Calculated properties

compound	case	functional	remark	result
amorphous Al2O3 with 7.2 OH per nm²	reaction O-H* + MoO2Cl2 → O-MoO2Cl* + HCl at a full inhibitor layer of acetylacetone (enol) (bound by Hacac + OH* → C5H7O2* + H2O; 3.6 per nm²), 1.11 nm² cell, gas at 10 Pa	transition-state theory on HSE06-D3(BJ)//r2SCAN+rVV10	not checked against measurements; one patch of a glass that a learned potential made; the slab has a lower form; with estimated vibrations	log10 of the net rate per site in s⁻¹ at 250 °C, ignoring competing reactions -7.7; log10 of the net rate per site in s⁻¹ at 400 °C, ignoring competing reactions -6.1; log10 of the net rate per site in s⁻¹ at 550 °C, ignoring competing reactions -5.0
amorphous SiO2 with 4.1 OH per nm²	reaction O-[C3H9Si]* + InMe3 → O-InMe2* + [C3H9Si]Me (InMe3 = trimethylindium) at a full inhibitor layer of (dimethylamino)trimethylsilane (bound by SiMe3(NMe2) + H* → SiC3H9* + C2H7N; 2.8 per nm²), less one molecule per cell,, 1.45 nm² cell, gas at 10 Pa	transition-state theory on ωB97M-V//r2SCAN+rVV10	not checked against measurements; one patch of a glass that a learned potential made; the slab has a lower form; with estimated vibrations	log10 of the net rate per site in s⁻¹ at 150 °C, ignoring competing reactions -19.3; log10 of the net rate per site in s⁻¹ at 250 °C, ignoring competing reactions -16.0; log10 of the net rate per site in s⁻¹ at 350 °C, ignoring competing reactions -13.7
bare W(110)	reaction HfI4 → HfI3* + I* at a full inhibitor layer of ethanol (bound by EtOH → C2H5O* + ½ H2; 6.7 per nm²), less one molecule per cell,, 1.48 nm² cell, gas at 10 Pa	transition-state theory on r2SCAN+rVV10	not checked against measurements; a lower path may exist; from a constrained structure, not a true saddle; the inhibitors move aside, over an unknown barrier; the product can fall back, so it assumes a further step that takes 1 s; the reference layer relaxed to a lower form; the top may be a constrained point on the way into the layer; with estimated vibrations	log10 of the net rate per site in s⁻¹ at 150 °C, ignoring competing reactions -6.1; log10 of the net rate per site in s⁻¹ at 250 °C, ignoring competing reactions -7.7; log10 of the net rate per site in s⁻¹ at 350 °C, ignoring competing reactions -8.7
amorphous HfO2 with 6.7 OH per nm²	reaction O-H* + Hf(MeCp)2Me2 → O-Hf(MeCp)2Me* + CH4 (Hf(MeCp)2Me2 = dimethylbis(methylcyclopentadienyl)hafnium) at a full inhibitor layer of aniline (bound by aniline + OH* → C6H6N* + H2O; 4.2 per nm²), 1.19 nm² cell, gas at 10 Pa	transition-state theory on rev-vdW-DF2//r2SCAN+rVV10	not checked against measurements; crowded by its periodic images; from a constrained structure, not a true saddle; one patch of a glass that a learned potential made; the final products' energy is unknown; with estimated vibrations	log10 of the net rate per site in s⁻¹ at 150 °C, ignoring competing reactions -58.0; log10 of the net rate per site in s⁻¹ at 250 °C, ignoring competing reactions -47.5; log10 of the net rate per site in s⁻¹ at 350 °C, ignoring competing reactions -40.4
bare Ru(0001)	reaction HfCp(NMe2)3 → C11H22HfN3* + H* (by C-H scission; HfCp(NMe2)3 = (cyclopentadienyl)tris(dimethylamido)hafnium) at a full inhibitor layer of butanoic acid (bound by nPrCOOH → C4H7O2* + ½ H2; 6.3 per nm²), less one molecule per cell,, 1.57 nm² cell, gas at 10 Pa	transition-state theory on rev-vdW-DF2//r2SCAN+rVV10	not checked against measurements; from a constrained structure, not a true saddle; the final products' energy is unknown; with estimated vibrations	log10 of the net rate per site in s⁻¹ at 150 °C, ignoring competing reactions -64.5; log10 of the net rate per site in s⁻¹ at 250 °C, ignoring competing reactions -53.5; log10 of the net rate per site in s⁻¹ at 350 °C, ignoring competing reactions -46.0
bare Pt(111)	reaction [C2H5O]* + Ru(tmm)(CO)3 → [C2H5O]Ru(tmm)(CO)2* + CO (Ru(tmm)(CO)3 = tricarbonyl(trimethylenemethane)ruthenium) at a full inhibitor layer of ethanol (bound by EtOH → C2H5O* + ½ H2; 4.2 per nm²), less one molecule per cell,, 1.67 nm² cell, gas at 10 Pa	transition-state theory on rev-vdW-DF2//r2SCAN+rVV10	not checked against measurements; with estimated vibrations	log10 of the net rate per site in s⁻¹ at 150 °C, ignoring competing reactions -16.9; log10 of the net rate per site in s⁻¹ at 250 °C, ignoring competing reactions -14.0; log10 of the net rate per site in s⁻¹ at 350 °C, ignoring competing reactions -12.1
amorphous TiO2 surface with an OH density of 4.1 nm⁻²	reaction [C5H7O2]* + Ru(tmm)(CO)3 → [C5H7O2]Ru(tmm)(CO)2* + CO (Ru(tmm)(CO)3 = tricarbonyl(trimethylenemethane)ruthenium) at a full inhibitor layer of acetylacetone (enol) (bound by Hacac + OH* → C5H7O2* + H2O; 2.0 per nm²), 10 Pa gas pressure, 1.46 nm² cell	transition-state theory on ωB97M-V//r2SCAN+rVV10	not checked against measurements; one patch of a glass that a learned potential made; with estimated vibrations	log10 of the net rate per site in s⁻¹ at 150 °C, ignoring competing reactions -11.0; log10 of the net rate per site in s⁻¹ at 250 °C, ignoring competing reactions -9.1; log10 of the net rate per site in s⁻¹ at 350 °C, ignoring competing reactions -7.8
non-crystalline Si3N4 with 4.3 surface NH2 and 4.3 surface NH per square nanometer	reaction N-H* + Hf(MeCp)2Me(OMe) → N-Hf(MeCp)2(OMe)* + CH4 (Hf(MeCp)2Me(OMe) = methoxo(methyl)bis(methylcyclopentadienyl)hafnium) at a full inhibitor layer of acetic acid (bound by AcOH + NH2* → C2H3O2* + NH3; 4.3 per nm²), less one molecule per cell,, 10 Pa gas pressure, 1.16 nm² cell	transition-state theory on optB88-vdW//r2SCAN+rVV10	not checked against measurements; a spectator ligand has slipped on or left its metal; its edge-sharing tetrahedra may be unusually reactive; one patch of a glass that a learned potential made; the slab has a lower form; with estimated vibrations	log10 of the net rate per site in s⁻¹ at 150 °C, ignoring competing reactions -14.7; log10 of the net rate per site in s⁻¹ at 250 °C, ignoring competing reactions -12.6; log10 of the net rate per site in s⁻¹ at 350 °C, ignoring competing reactions -11.3
clean Mo(110) surface	reaction AlMe2(OiPr) → C5H12AlO* + H* (by C-H scission; AlMe2(OiPr) = isopropoxodimethylaluminium), 10 Pa gas pressure, 1.12 nm² cell	transition-state theory on rev-vdW-DF2//r2SCAN+rVV10	this method missed its lab check on sticking probabilities; a lower path may exist; other bonds change too; with estimated vibrations	log10 of the net rate per site in s⁻¹ at 150 °C, ignoring competing reactions 4.4; log10 of the net rate per site in s⁻¹ at 250 °C, ignoring competing reactions 4.3; log10 of the net rate per site in s⁻¹ at 350 °C, ignoring competing reactions 4.3; log10 of the net rate per site in s⁻¹ at 450 °C, ignoring competing reactions 4.3
bare TiN(100)	reaction AlMe3 → C3H8Al* + H* (by C-H scission, on the surface's metal atoms; AlMe3 = trimethylaluminium), 1.16 nm² cell, gas at 10 Pa	transition-state theory on r2SCAN+rVV10	this method missed its lab check on sticking probabilities; assumes that the H is carried off	log10 of the net rate per site in s⁻¹ at 150 °C, ignoring competing reactions -8.0; log10 of the net rate per site in s⁻¹ at 250 °C, ignoring competing reactions -4.1; log10 of the net rate per site in s⁻¹ at 350 °C, ignoring competing reactions -1.4; log10 of the net rate per site in s⁻¹ at 450 °C, ignoring competing reactions -0.1
clean Cu(111) surface	reaction C5H4N* + H2 → pyridine + H* at a full inhibitor layer of pyridine (bound by pyridine → C5H4N* + ½ H2; 4.7 per nm²), 10 Pa gas pressure, 1.48 nm² cell	transition-state theory on rev-vdW-DF2//r2SCAN+rVV10	r2SCAN+rVV10 missed its lab check on layers' densities and losses	log10 of the net rate per site in s⁻¹ at 150 °C, ignoring competing reactions -6.6; log10 of the net rate per site in s⁻¹ at 250 °C, ignoring competing reactions -4.7; log10 of the net rate per site in s⁻¹ at 350 °C, ignoring competing reactions -3.5; log10 of the net rate per site in s⁻¹ at 450 °C, ignoring competing reactions -2.6
amorphous Ta2O5 with 4.7 OH per nm²	reaction [C4H9O3P]H* + Hf(NMe2)4 → [C4H9O3P]Hf(NMe2)3* + HNMe2 (Hf(NMe2)4 = tetrakis(dimethylamido)hafnium) at a full inhibitor layer of butylphosphonic acid (bound by BuPO3H2 + OH* → PC4H10O3* + H2O; 4.7 per nm²), less one molecule per cell,, 1.27 nm² cell, gas at 10 Pa	transition-state theory on rev-vdW-DF2//r2SCAN+rVV10	not checked against measurements; one patch of a glass that a learned potential made; the reference layer relaxed to a lower form; the slab has a lower form; with estimated vibrations	log10 of the net rate per site in s⁻¹ at 150 °C, ignoring competing reactions 3.4; log10 of the net rate per site in s⁻¹ at 250 °C, ignoring competing reactions 2.0; log10 of the net rate per site in s⁻¹ at 350 °C, ignoring competing reactions 0.9